DFT results

DFT-PBEsol run on α-cristobalite SiO2(101) with 4.9 single silanols per nm², band of the umbrella of CH3 bonded to C (one mode per cell) at the reacting site after the step O-MoCl4* + AlEt3 → O-MoEtCl3* + AlEt2Cl (earlier: MoCl5 binds at O-H and loses Cl as HCl), 1.6 nm² cell (remark: such values missed their lab check in r2SCAN+rVV10; another conformer than in r2SCAN+rVV10; the product may have lower forms) finished: harmonic normal-mode frequency = 1325 cm⁻¹